DFT results

We ran GGA-PBEsol on BaPbZr2O6 [P4mm] (remark: doubtful) and found that its harmonic average of the effective mass of holes over crystal directions is 1.779 m0.

We ran WC on Ba2SrTi3O9 [Pm] (+2.4% equibiaxial strain in (001), other strain components zero) (remark: doubtful) and found that its harmonic average of the effective mass of holes over crystal directions is 1.232 m0.

When a free-standing 2D crystal of Bi2Te2S is calculated with GGA-PBEsol, the harmonic average of the effective mass of holes over crystal directions is 0.338 m0.

We ran mBJ on Na6AsPO8 [P23] (under an applied pressure of 5 GPa) (remark: doubtful) and found that its harmonic average of the effective mass of holes over crystal directions is 7.274 m0.

We ran GGA-PBEsol on La2ScAlO6 [I4/m] ((001) biaxial strain, ε = +2%) (remark: doubtful) and found that its harmonic average of the effective mass of holes over crystal directions is 1.003 m0.

We ran GGA-PBE on a free-standing 2D crystal of NbWReS6 (isotropic in-plane strain of +2.4%) and found that its harmonic average of the effective mass of holes over crystal directions is 2.820 m0, its E(ε) − E(0) is 16.13 meV per atom and its average in-plane stress (tensile positive) is 3.583 N/m.

When orthorhombic MgGeN2 ((001) biaxial strain, ε = +3%) is calculated with vdW-DF-cx, the harmonic average of the effective mass of holes over crystal directions is 0.520 m0.

When ordered Sn0.5Si0.5O2 [P2] (-4.5% axial strain in the [010] direction) is calculated with GGA-PBE (remark: doubtful), the harmonic average of the effective mass of holes over crystal directions is 6.497 m0.

When a free-standing 2D crystal of ordered WS1.5Se0.5 is calculated with LDA (remark: doubtful), the harmonic average of the effective mass of holes over crystal directions is 2.239 m0.

When HfGeO4 [P-4m2] is calculated with revTPSS (remark: doubtful), the harmonic average of the effective mass of holes over crystal directions is 1.576 m0.

We ran PBE+D4 on Al2O3 [R3m] (-1.2% axial strain in the [0001] direction) and found that its harmonic average of the effective mass of holes over crystal directions is 0.781 m0, its E(ε) − E(0) is 1.516 meV per atom and its σ_uniaxial (tensile > 0) is -4.480 GPa.

We ran MS2 on ordered ZnTe0.25Se0.25S0.5 [Cm] and found that its harmonic average of the effective mass of holes over crystal directions is 0.344 m0.

We ran GGA-PBE on Na2BaMgPNO8 [P3] (+2.4% uniaxial strain along [11-20]) (remark: doubtful) and found that its harmonic average of the effective mass of holes over crystal directions is 3.566 m0.

We ran revPBE+D3(BJ) on Li2CaMgP2O8 [P-3] (remark: doubtful) and found that its harmonic average of the effective mass of holes over crystal directions is 6.327 m0.

We ran r²SCAN on Cd2HgF6 [P-3m1] ((0001) biaxial strain, ε = -3%) and found that its harmonic average of the effective mass of holes over crystal directions is 2.742 m0, its E(ε) − E(0) is 8.720 meV per atom and its average in-plane stress (tensile positive) is -3.306 GPa.

When PbHgSSe [Pmm2] is calculated with GGA-PBE (remark: doubtful: the gap is so narrow that the bands may be inverted), the harmonic average of the effective mass of holes over crystal directions is 0.899 m0.

When AlBN2 [P-4m2] (-3.6% equibiaxial strain in (001), other strain components zero) is calculated with r²SCAN (remark: doubtful), the harmonic average of the effective mass of holes over crystal directions is 0.737 m0.

We ran MS2 on ordered Mg0.25Cd0.125Zn0.625Se [R3m] and found that its harmonic average of the effective mass of holes over crystal directions is 0.488 m0.

When ordered BiSI0.5Cl0.5 [Pmn2_1] is calculated with LDA, the harmonic average of the effective mass of holes over crystal directions is 0.902 m0.

When BaPbTi2O6 [I4mm] is calculated with LDA+U, the harmonic average of the effective mass of holes over crystal directions is 0.861 m0.

When ordered W0.5Mo0.5S1.5Se0.5 [R3m] (+3% equibiaxial strain in (0001), other strain components zero) is calculated with GFN1-xTB (tight binding) (remark: doubtful: the gap is so narrow that the bands may be inverted), the harmonic average of the effective mass of holes over crystal directions is 1.444 m0.

When Pb2Hg2SSe3 [Pm] is calculated with GGA-PBE, the harmonic average of the effective mass of holes over crystal directions is 0.629 m0.

We ran PBE+D3(BJ) on ordered HfS1.75Se0.25 [P3m1] ((0001) biaxial strain, ε = -2.25%) and found that its harmonic average of the effective mass of holes over crystal directions is 0.312 m0, its E(ε) − E(0) is 11.88 meV per atom and its average in-plane stress (tensile positive) is -3.993 GPa.

When YNbO4 [I-4m2] (-1% axial strain in the [110] direction) is calculated with GGA-PBEsol (remark: doubtful), the harmonic average of the effective mass of holes over crystal directions is 2.801 m0.

We ran GGA-PBEsol on tetragonal TlInTe2 [I4/mcm] (+3% [100]/[001] shear strain) and found that its harmonic average of the effective mass of holes over crystal directions is 0.420 m0.

When ordered HfSn0.5Ge0.5O4 [Cm] is calculated with GGA-PBEsol (remark: doubtful), the harmonic average of the effective mass of holes over crystal directions is 5.110 m0.

We ran GGA-PBEsol on ScNbO4 [P-4m2] and found that its harmonic average of the effective mass of holes over crystal directions is 1.272 m0.

We ran PBE+D3(BJ) on ordered Cd0.5Zn0.5Te [P-4m2] ((110) biaxial strain, ε = -2.4%) and found that its harmonic average of the effective mass of holes over crystal directions is 0.167 m0, its E(ε) − E(0) is 5.812 meV per atom and its average in-plane stress (tensile positive) is -1.245 GPa.

When LaYO3 [P3m1] ((10-10) biaxial strain, ε = +3%) is calculated with mBJ (remark: doubtful), the harmonic average of the effective mass of holes over crystal directions is 1.583 m0.

When GaAl6PAs6 [Imm2] is calculated with WC, the harmonic average of the effective mass of holes over crystal directions is 0.245 m0.

When CaSnS2 [R-3m] is calculated with GGA-PBEsol, the harmonic average of the effective mass of holes over crystal directions is 0.292 m0.

When TaVNb2O10 [Cm] is calculated with r²SCAN (remark: doubtful: the cells may differ in a second way, such as a distortion that only some of them made, so their differences needn't come from the stated change), the harmonic average of the effective mass of holes over crystal directions is 2.380 m0.